Simulation summary

orthorhombic (Pca2_1) ZrO₂(001) ferroelectric capacitor with Ti-terminated TiN(111) electrodes at zero bias, 8 cation planes thick, rock-salt TiN strained to fit the film, abrupt single-domain model, polarization counted from cubic fluorite, with 1/2 F added for each outermost cation at its top interface | TASK on r²SCAN+rVV10 geometries (remark: not checked against measurements; a band edge is near the Fermi level in r2SCAN+rVV10, so carriers may spill into the film; electrons in the film probably pin an interface's barrier) | difference between the polarities in the two interfaces' mean electron barrier (polarized up minus down): 0.51 eV
orthorhombic (Pca2_1) HfO₂(001) ferroelectric capacitor with Ti-terminated TiN(111) electrodes at zero bias, 8 cation planes thick, rock-salt TiN strained to fit the film, abrupt single-domain model, polarization counted from cubic fluorite, with 1/2 F added for each outermost cation at its top interface | TASK on r²SCAN+rVV10 geometries (remark: not checked against measurements) | difference between the polarities in the two interfaces' mean electron barrier (polarized up minus down): -0.41 eV
MFM capacitor at 0 V (ferroelectric: tetragonal P4mm PbZr₀.₅Ti₀.₅O₃ (001), both electrodes: Cr (001)), 16 cation planes thick, ending in (Zr,Ti)O2 below and PbO above, ordered alloy, bcc Cr strained to fit the film, abrupt single-domain model | PBEsol on r²SCAN+rVV10 geometries (remark: not checked against measurements; sensitive to spin; a band edge may be pinned at the Fermi level; carriers spilled into the film in r2SCAN+rVV10, so barriers and fields reflect a pinned band edge, not the interface; electrons in the film probably pin an interface's barrier) | difference between the polarities in the two interfaces' mean electron barrier (polarized up minus down): 0.27 eV
short-circuited metal-insulator-metal stack (metal: Pt(111), insulator: wurtzite Al₀.₆₇Sc₀.₃₃N(0001)), 8 cation planes thick, ordered alloy with zigzag chains of the rarer cation, fcc Pt strained to fit the film, abrupt single-domain model, with Mo in place of the metal of the electrode's first plane at its top interface | RPBE on r²SCAN+rVV10 geometries (remark: not checked against measurements; an electrode reconstructed) | difference between the polarities in the two interfaces' mean electron barrier (polarized up minus down): 0.10 eV | energy difference between the polarities (polarized up minus down): 2.30 J/m²
a shorted capacitor of wurtzite Al0.67Sc0.33N (0001) between Ti-ended TiN(111) electrodes, 8 cation planes thick, ordered alloy with zigzag chains of the rarer cation, rock-salt TiN strained to fit the film, single domain, with Ga in place of all the outermost cations at its top interface | PBEsol on r²SCAN+rVV10 geometries (remark: not checked against measurements; the electrode is strained by up to 5.6%; an interface reacted; carriers spilled into the film in r2SCAN+rVV10, so barriers and fields reflect a pinned band edge, not the interface) | difference between the polarities in the two interfaces' mean electron barrier (polarized up minus down): -0.05 eV
(0001)-oriented wurtzite AlN between short-circuited titanium-terminated TiN(111) electrodes, 8 cation planes thick, rock-salt TiN strained to fit the film, abrupt single-domain model, with 2/3 N added for each outermost cation at its top interface | PBEsol on r²SCAN+rVV10 geometries (remark: not checked against measurements; an electrode reconstructed) | difference between the polarities in the two interfaces' mean electron barrier (polarized up minus down): -0.20 eV | energy difference between the polarities (polarized up minus down): -3.32 J/m²
FE Hf₀.₅Zr₀.₅O₂(111) (Pca2_1) between (111)-oriented platinum plates with no voltage across them, 6 cation planes thick, ordered alloy, fcc Pt strained to fit the film, abrupt single-domain model, polarization counted from cubic fluorite, with 1/2 O removed and 1/2 N added for each outermost cation at its top interface | LDA on r²SCAN+rVV10 geometries (remark: not checked against measurements; an electrode reconstructed) | difference between the polarities in the two interfaces' mean electron barrier (polarized up minus down): 0.09 eV
shorted capacitor of polar (Pca21) Hf0.5Zr0.5O2 (001) on Ti-ended TiN(111) and under RuAl(110), 8 cation planes thick, ordered alloy, rock-salt TiN and CsCl-type RuAl strained to fit the film, abrupt single-domain model, polarization counted from cubic fluorite | TASK on r²SCAN+rVV10 geometries (remark: not checked against measurements) | difference between the polarities in the two interfaces' mean electron barrier (polarized up minus down): 0.57 eV
shorted FeCAP made of (111)-oriented Pca21 ZrO₂ and Ru(0001) electrodes, 6 cation planes thick, hcp Ru strained to fit the film, abrupt single-domain model, polarization counted from cubic fluorite, with 1/2 F added for each outermost cation at its top interface | r²SCAN+rVV10 (remark: not checked against measurements; rough, as the potential in the film isn't linear) | difference between the polarities in the two interfaces' mean electron barrier (polarized up minus down): 0.06 eV
wurtzite AlN(0001) sandwiched between short-circuited Ru(0001) electrodes, 8 cation planes thick, hcp Ru strained to fit the film, abrupt single-domain model, with 2/3 N added for each outermost cation at its top interface | LDA on r²SCAN+rVV10 geometries (remark: not checked against measurements) | difference between the polarities in the two interfaces' mean electron barrier (polarized up minus down): 0.55 eV | energy difference between the polarities (polarized up minus down): -1.53 J/m²
a shorted capacitor of tetragonal (P4mm) PbTiO3 (001) between Ir(001) electrodes, 16 cation planes thick, ending in TiO2 below and PbO above, fcc Ir strained to fit the film, abrupt single-domain model | r²SCAN+rVV10 (remark: not checked against measurements; carriers spilled into the film in r2SCAN+rVV10, so barriers and fields reflect a pinned band edge, not the interface) | difference between the polarities in the two interfaces' mean electron barrier (polarized up minus down): 0.75 eV | voltage on the top electrode that makes both polarities equally stable (to first order): 0.67 V
FE Hf₀.₅Zr₀.₅O₂(111) (Pca2_1) between (111)-oriented iridium plates with no voltage across them, 6 cation planes thick, ordered alloy, fcc Ir strained to fit the film, abrupt single-domain model, polarization counted from cubic fluorite, with 1/2 O removed and 1/2 F added for each outermost cation at its top interface | LDA on r²SCAN+rVV10 geometries (remark: not checked against measurements) | difference between the polarities in the two interfaces' mean electron barrier (polarized up minus down): 0.03 eV | energy difference between the polarities (polarized up minus down): -0.07 J/m²